First-principles data

Compound & System & Functional & Remark & Result \\
\hline
a free-standing (201) film of 7 cation layers cut from antipolar orthorhombic (Pbca) ZrO2 & indexed on a 10.1 × 5.3 × 5.1 Å cell, bare & r²SCAN on r²SCAN+rVV10 geometries & not checked against measurements & surface energy (mean of both faces) 1.5 J/m2; energy relative to the bulk monoclinic (P21/c) phase 547.6 meV per cation; energy of the crystal that it was cut from relative to the bulk monoclinic (P21/c) phase 39.8 meV per cation; magnitude of the difference between its faces' vacuum levels 0.00 eV \\
unsupported (110) nanosheet comprising 8 cationic layers of orthorhombic Pca21-Hf$_{0.5}$Zr$_{0.5}$O$_{2}$ & polarization along c, alternating Hf and Zr planes, 1 O per 37 Å² cell on each surface replaced by 2 F each & PBEsol on r²SCAN+rVV10 geometries & not checked against measurements & surface energy (mean of both faces, relative to the crystal and free HF and H2O at 0 K) 0.3 J/m2; energy relative to the bulk monoclinic (P21/c) phase and free HF and H2O at 0 K 152.0 meV per cation; energy of the crystal that it was cut from relative to the bulk monoclinic (P21/c) phase 55.8 meV per cation; energy change from the bare film (per O replaced by 2 F, taking up HF and giving off H2O, negative if favorable) -2.886 eV; magnitude of the difference between its faces' vacuum levels 0.00 eV \\
unsupported (010) nanosheet comprising 6 cationic layers of orthorhombic Pca21-HfO$_{2}$ & c as the polar axis, uptake of 3 H$_{2}$O per surface in a 26 Å² cell & HSE06 on r²SCAN+rVV10 geometries & the same calculation in r2SCAN+rVV10 missed its lab check & surface energy (mean of both faces, relative to the crystal and free H2O at 0 K) -0.3 J/m2; energy change from the bare film (per H2O taken up, negative if favorable) -1.243 eV \\